At the DFT-r2SCAN level, MnCoP2 (Pmc21) shows a density of 6.25 g/cc, an energy relative to competing phases of 55 meV per atom, an atomisation energy per atom of 4.21 eV/atom and a density of states at the Fermi energy of 0.41 per eV per atom.
According to DFT-PBEsol, Al2Ge2Mn6Ti3 (R-3m) has a volume per atom of 12.4 Å³ per atom.
According to r2SCAN+rVV10, AlNiSb (P2_1/m) has a volume per atom of 18.3 Å³ per atom.
According to r2SCAN+rVV10, BrHOSn (P2_1/m) has a heat of formation of -1.06 eV/atom.